Calculated properties

Crystal; Symmetry; Case; Theory; RPA adsorption energy of OH [eV]; RPA adsorption energy of O [eV]; ΔE_O* − ΔE_OH* at the RPA level [eV]
Pt8Cu3Ag5; R-3m; (0001) surface; RPA, on RPBE's structures; 0.63; 0.89; 0.26